orthorhombic copper chromate in Pnma, No. 62 by r²SCAN+U+rVV10 → formation energy -1.34 eV atom⁻¹